Computed values

## Ce2Rh2Ga (space group C2/c)
r2SCAN meta-GGA results
4s-projected electron count per Ga site in the occupied bands: 1.1
barycentre of the filled part of the Ga 4s band referenced to the Fermi energy: -6.73 eV
4p-projected electron count per Ga site in the occupied bands: 2.0
barycentre of the filled part of the Ga 4p band referenced to the Fermi energy: -2.41 eV

## C7H9BrClNO4 (space group P-1)
r2SCAN+rVV10 results
electric field gradient V_zz at N: 2.36 ×10²¹ V/m²
N quadrupolar asymmetry parameter η_Q: 0.12
unsigned quadrupole coupling constant (QCC) of N: 1.16 MHz
position of the highest-frequency peak in the nitrogen NQR spectrum: 0.909 MHz
electric field gradient V_zz at Br: 73.6 ×10²¹ V/m²
Br quadrupolar asymmetry parameter η_Q: 0.13

## Fr2Zn2S3 (space group C2/m, No. 12)
r2SCAN+rVV10 results
first-neighbor distance r(Zn–S): 2.27 Å
first-neighbor distance r(Fr–S): 3.37 Å

## In2GaBi (space group P21/m)
r2SCAN+rVV10 results
4p-projected electron count per Ga site in the occupied bands: 2.0
barycentre of the filled part of the Ga 4p band referenced to the Fermi energy: -3.85 eV
6s-projected electron count per Bi site in the occupied bands: 1.8
barycentre of the filled part of the Bi 6s band referenced to the Fermi energy: -10.59 eV
6p-projected electron count per Bi site in the occupied bands: 3.0
barycentre of the filled part of the Bi 6p band referenced to the Fermi energy: -2.78 eV

## C8H2Cu2N12O (space group C2/c, No. 15)
r2SCAN+rVV10 results
shear modulus: 11.4 GPa
elastic modulus: 29.7 GPa
Poisson ratio: 0.31
mass density: 2.16 g cm⁻³
inverse volume compressibility: 24.6 GPa
universal anisotropy index A^U: 2.3

## NiCuAu (space group Cmcm, No. 63)
HSE06 hybrid DFT results
theoretical E_g: 0.00 eV

## alpha-tetraphosphorus trisulfide diiodide
r2SCAN+rVV10 shifted to the HSE06 gap results
n(0): 2.39
electronic dielectric constant: 5.73
index of refraction at 589 nm: 2.56
long-wavelength birefringence: 0.162
optical birefringence at 589 nm: 0.227
reciprocal dispersive power: 9.5

## BaNi2In (space group R-3m, No. 166)
r2SCAN meta-GGA results
unscreened Drude plasma energy: 3.94 eV
unscreened plasma energy (minimum over polarisation directions): 1.77 eV
lowest plasmon energy ħω_pl: 9.82 eV
plasmonic FOM (−Re ε/Im ε) at 633 nm: 0.09
fraction of incident sunlight absorbed by an opaque specimen: 44 %
visible transmittance T_vis at a film thickness of 10 nm: 36 %

## YAuOTe (space group P4/nmm)
r2SCAN meta-GGA results
5s-projected electron count per Te site in the occupied bands: 1.8
VBM-referenced center of mass of the occupied Te 5s partial DOS: -11.51 eV
5p-projected electron count per Te site in the occupied bands: 4.6
VBM-referenced center of mass of the occupied Te 5p partial DOS: -2.84 eV

## C15H18FeLiN (space group P-1, No. 2)
r2SCAN+rVV10 results
average atomic basin volume of lithium from Bader analysis: 3.3 Å³
average atomic basin volume of iron from Bader analysis: 10.2 Å³
average atomic basin volume of carbon from Bader analysis: 9.9 Å³
average atomic basin volume of nitrogen from Bader analysis: 10.6 Å³
average atomic basin volume of hydrogen from Bader analysis: 6.8 Å³

## xenon difluoride (space group I4/mmm, No. 139)
r2SCAN+rVV10 results
electric field gradient V_zz at Xe: 244 ×10²¹ V/m²
Xe quadrupolar asymmetry parameter η_Q: 0.00
unsigned quadrupole coupling constant (QCC) of Xe: 671 MHz
position of the highest-frequency peak in the xenon NQR spectrum: 336 MHz
electric field gradient V_zz at F: 23.3 ×10²¹ V/m²
F quadrupolar asymmetry parameter η_Q: 0.00

## Pd6Pt2Sb (space group Immm, No. 71)
r2SCAN meta-GGA results
N(E_F) including spin-orbit coupling: 0.90 per eV per atom

## Pb6(BP4O16)(PO4) (space group P-4, No. 81)
r2SCAN meta-GGA results
mean Bader effective charge Q_B of Pb: 1.54 e
mean Bader effective charge Q_B of B: 2.46 e
mean Bader effective charge Q_B of P: 3.86 e
mean Bader effective charge Q_B of O: -1.55 e

## manganese hexafluorozirconate (space group R-3, No. 148)
r2SCAN+U results
ab-plane effective electron mass: 22 m0
electron effective mass m_e* along the c direction: 48 m0

## Sr2NbVO6 (space group C2/m, No. 12)
HSE06 hybrid DFT results
theoretical E_g: 2.00 eV

## Ge2OF4 (space group Cc)
r2SCAN+rVV10 results
hole effective mass along a direction 5° from [10−1]: 4.0 m0
hole effective mass along a direction 7° from [101]: 6.0 m0